Simulation summary

Formula	Symmetry	Case	Method	Result	lab value
ZrSeS2	Pm, No. 6	-	HSE06	calculated bandgap energy 1.32 eV	-
gallium monoselenide	C2/m, No. 12	-	r2SCAN+rVV10, averaged at 300 K	mean hole effective mass mh* 0.81 m_e	GaSe (phase not stated): hole mass = 0.5 m_e (density-of-states, approximate value, p-type, Hall constant)
TiRh	P4/mmm, No. 123	-	r²SCAN	mass density 8.51 g/cm3; E_hull (compound itself excluded from the hull) 25 meV per atom; E_coh 5.85 eV atom⁻¹; electronic density of states at the Fermi level N(EF) 1.23 per eV per atom	TiRh (phase not stated): density = 8.31 g/cm³
beta-OsP4	P-1	temperature: 300, mass of: P, mass: 4.0	Boltzmann equation in r2SCAN, with P's mass set to 4	average lattice thermal conductivity at 300 K (BTE, r2SCAN) with the atomic mass of one element changed 89.50 W m⁻¹ K⁻¹; r2SCAN Boltzmann-transport lattice thermal conductivity κl along the best-conducting direction at 300 K after mass substitution on one element 94.04 W m⁻¹ K⁻¹; smallest principal component of the lattice thermal conductivity tensor at 300 K from the Boltzmann transport equation with r²SCAN and a modified mass for one element 86.19 W m⁻¹ K⁻¹; κ_lat anisotropy ratio (max/min) at 300 K from the r2SCAN phonon BTE with mass substitution on a single element 1.09; direction-averaged κL at 300 K without isotope scattering (r2SCAN phonon BTE, modified atomic mass for one element) 97.47 W m⁻¹ K⁻¹; average frequency-normalised phonon broadening at 300 K from Boltzmann transport in r2SCAN with a modified mass for one element 0.3 %	-
Li2HgSeI2	Cmc21, No. 36	-	r2SCAN+rVV10	hydrostatic piezoelectric coefficient dh 6.0 pC/N; algebraically smallest principal piezoelectric strain constant under a polar-axis field -0.9 pC/N; maximum shear-mode piezoelectric charge coefficient 8.4 pC/N; maximum thickness-shear electromechanical coupling coefficient k² 0.6 %	-
Si7PH7	P1, No. 1	-	HSE06	calculated minimum direct band gap 2.67 eV	-
CsYO2	P63/mmc	-	r2SCAN+rVV10	formation energy -2.97 eV atom⁻¹	-
CsBi2ClF6	Imm2, No. 44	-	r2SCAN+rVV10	formation energy -2.57 eV atom⁻¹	-
NaBaBi	P63/mmc	-	r2SCAN+rVV10	mass density 5.68 g/cm3; E_coh 2.90 eV atom⁻¹	-
cubic rubidium tetrahydridoborate	F-43m, No. 216	-	r2SCAN+rVV10	formation energy -0.46 eV atom⁻¹	RbBH4 (Fm-3m): formation enthalpy = -246 kJ/mol (298 K)
Ba2Nb2O7	Cmc21, No. 36	-	r2SCAN, at 0 K, by one route	Ps 33.2 μC cm⁻²	-
LiBeF3	R-3	-	r²SCAN	electronic dielectric constant 1.69	-